Formula	Space group	System	Method	Remark	Result
Cu2HgSSiTe3	#8	-	r2SCAN and r2SCAN+rVV10	-	highest polar longitudinal frequency 467 cm-1
MnSiO3	Pbcn	at 600 K	r2SCAN+U	-	median speed (heat carriers along the worst direction) 1.4 km/s; median lifetime (heat carriers along the worst direction) 0.61 ps
SiTe2	#14	electrons as charge carriers	r2SCAN with spin–orbit coupling	The undoped crystal's own electrons and holes change the coefficient by 10 μV/K or more up to 10¹⁸ per cm³ at 900 K, and the second set's often at heavier doping and lower temperature too. Those values hang on the gap, and on giving electrons and holes the same relaxation time. r2SCAN usually makes a gap too narrow. HSE06 gives these bands a gap of 1.17 eV	highest power factor over relaxation time (300 K) 5.6 ×10¹⁰ W/(m K² s); highest power factor over relaxation time (600 K) 14 ×10¹⁰ W/(m K² s); highest power factor over relaxation time (900 K) 25 ×10¹⁰ W/(m K² s)
CaMoN3	#12	T = 300 K	DFT (r2SCAN)	-	lattice thermal conductivity 7.4 W/(m K); isotopically pure lattice thermal conductivity 7.5 W/(m K); lattice thermal conductivity in 100 nm grains 5.2 W/(m K); lattice thermal diffusivity 3.4 mm²/s; isochoric heat capacity 2.18 MJ/(m³ K); heat capacity weighted anharmonic linewidth percent of frequency 1.9
HgO	P3221	-	r2SCAN with spin–orbit coupling	-	undoped Seebeck coefficient (900 K) -420 μV/K
CaF12Sb2	#2	p-type transport	r2SCAN with spin–orbit coupling	The holes are so heavy that they may hop rather than move in bands, which the calculation assumes	Seebeck coefficient at 300 K (doping 1e+18 per cm³) 871 μV/K; Seebeck coefficient at 300 K (doping 1e+19 per cm³) 672 μV/K; Seebeck coefficient at 300 K (doping 1e+20 per cm³) 474 μV/K; Seebeck coefficient at 300 K (doping 1e+21 per cm³) 276 μV/K
Ge2LaPd2	#139	-	DFT (r2SCAN)	-	resistivity at 300 K 29.0 μΩ cm
Ag2Al9Y3	#71	-	DFT (r2SCAN)	-	plasma energy 3.1 eV; root mean square Fermi speed 0.50 ×10⁶ m/s; coupling weighted logarithmic mean phonon energy 17 meV; coupling weighted root mean square phonon energy 24 meV; lambda times mean square phonon energy 150 meV²; phonon energy below which half of lambda lies 17 meV
GeLi2O4Zn	#7	-	DFT (r2SCAN)	-	strongest Raman line 746 cm-1; strongest Raman line percent of area 40; strongest Raman line efficiency 82 ×10⁻⁹ per cm per sr; total Raman efficiency 200 ×10⁻⁹ per cm per sr; mean electronic permittivity 3.09
huttonite (O4SiTh)	-	-	DFT (r2SCAN)	without LO-TO splitting	highest zone-center phonon frequency 989 cm⁻¹
K2MnSe2	#72	T = 300 K	r2SCAN+rVV10	-	median speed (heat carriers along the worst direction) 1.3 km/s; median lifetime (heat carriers along the worst direction) 10 ps
CO4Pb2	#19	-	DFT (r2SCAN)	-	static dielectric constant 17.9
Ag2F8Zn3	#12	-	DFT (r2SCAN)	-	rms displacement along one axis at 0 K (Ag) 0.051 Å; rms displacement along one axis at 0 K (Zn) 0.048 Å; rms displacement along one axis at 0 K (F) 0.069 Å
BaDy2O4	Pnma	at 600 K	DFT (r2SCAN)	-	cubic forces at classical thermal displacements percent of harmonic 22; four phonon percent of heat carrying phonons scattering 10; tunnelling percent of conductivity 18
N2Nd4Te3	#62	T = 300 K	r2SCAN+rVV10	-	median free path (heat carriers) 13 nm; median speed (heat carriers) 1.8 km/s; median lifetime (heat carriers) 7.3 ps
Bi2CaSe4	#166	-	r2SCAN with spin–orbit coupling	The undoped crystal's own electrons and holes change the coefficient by 10 μV/K or more up to 10¹⁸ per cm³ at 600 K and up to 10¹⁹ at 900 K, and the second set's often at heavier doping and lower temperature too. Those values, of which some even have their sign reversed, hang on the gap, and on giving electrons and holes the same relaxation time. r2SCAN usually makes a gap too narrow. HSE06 gives these bands a gap of 0.58 eV	undoped conductivity over relaxation time (300 K) 0.00034 ×10¹⁸ per Ω m s; undoped conductivity over relaxation time (600 K) 0.047 ×10¹⁸ per Ω m s; undoped conductivity over relaxation time (900 K) 0.30 ×10¹⁸ per Ω m s
BCu2InSe4	#82	-	DFT (r2SCAN)	without LO-TO splitting	highest zone-center phonon frequency 519 cm⁻¹
La2N4W	#70	-	DFT (r2SCAN)	-	rms displacement along one axis at 0 K (La) 0.034 Å; rms displacement along one axis at 0 K (W) 0.028 Å; rms displacement along one axis at 0 K (N) 0.059 Å
CuGeAsSe	R3m	-	DFT (r2SCAN)	-	thermal expansion at 300 K (a) 8.7 ppm/K; thermal expansion at 300 K (b) 8.7 ppm/K; thermal expansion at 300 K (c) 9.9 ppm/K
As3GaIn2	#119	p-type transport	HSE06 with spin–orbit coupling	-	Seebeck coefficient at 900 K (doping 1e+18 per cm³) 106 μV/K; Seebeck coefficient at 900 K (doping 1e+19 per cm³) 406 μV/K; Seebeck coefficient at 900 K (doping 1e+20 per cm³) 235 μV/K; Seebeck coefficient at 900 K (doping 1e+21 per cm³) 101 μV/K
BNbO4	#141	-	DFT (r2SCAN)	-	nearest neighbours (B–O) 1.47 Å; nearest neighbours (Nb–O) 2.05 Å
CuNbS3	#62	-	r2SCAN with spin–orbit coupling	The undoped crystal's own electrons and holes change the coefficient by 10 μV/K or more up to 10¹⁹ per cm³ at 600 K and up to 10²⁰ at 900 K, and the second set's often at heavier doping and lower temperature too. Those values hang on the gap, and on giving electrons and holes the same relaxation time. r2SCAN usually makes a gap too narrow. HSE06 gives these bands a gap of 1.01 eV	undoped carriers of each sign (300 K) 6.7e+15 per cm³; undoped carriers of each sign (600 K) 2.6e+18 per cm³; undoped carriers of each sign (900 K) 2.5e+19 per cm³
SrTiGeO5	P21/c	electrons	r2SCAN with spin–orbit coupling	-	highest power factor over relaxation time (300 K) 8.0 ×10¹⁰ W/(m K² s); highest power factor over relaxation time (600 K) 18 ×10¹⁰ W/(m K² s); highest power factor over relaxation time (900 K) 28 ×10¹⁰ W/(m K² s)
AcCsMo2O8	#164	-	DFT (r2SCAN)	-	isochoric specific heat at 298 K 0.344 J/(g K)